Simulation summary

- (100)-oriented Sr₂Pd surface in Pnma, outermost layer Sr, subsurface Sr: DFT-r2SCAN outward relaxation of surface Sr atoms relative to the slab center -0.25 Å
- Cs₃Pr₂PmS₆ in C2/m, Cs on the Pr site (Cs_Pr): r2SCAN+rVV10 with HSE06 band edges (remark: further charges may be stable; 4f levels left out) (-2/-1) thermodynamic transition level above the valence band edge 1.10 eV, (-2/-1) thermodynamic transition level below the conduction band edge 1.90 eV
- cubic Cs3Sb in Fm-3m, (100) surface, ending in half a plane of Cs over CsSb, from the bulk band edges: r2SCAN+rVV10 (remark: The ionisation energy lies outside the usual range, so it may be wrong) ionisation energy 1.60 eV [measured: Cs3Sb (phase not stated): ionisation energy = 2 eV (sum of gap and electron affinity)]
- diamond-cubic Ge in Fd-3m, Sb on Ge's site next to a vacancy of Ge: DFT-HSE06 (remark: another spin is within 0.1 eV) net magnetic moment of the defect with charge -1 2 Bohr magnetons
- Sr4NiO6 in R-3c, (10-11) surface, ending in half a plane of Ni over O, from the bulk band edges: r2SCAN+U EA 3.50 eV
- ScGeSbO6 in P42nm, Cr on Sc's site: DFT-HSE06 (0/+1) thermodynamic transition level above the valence band edge 0.83 eV, (0/+1) thermodynamic transition level below the conduction band edge 2.96 eV
- MgAl2SiN4 in I-42m, (110) surface, ending in N over 2 Al, from the bulk band edges: DFT-HSE06 ionisation energy 7.04 eV
- Co6GaAl5 in Cmmm, (001) surface, ending in half a plane of GaAl2 over 3 Co: DFT-r2SCAN directionally averaged tensile surface stress 3.0 N/m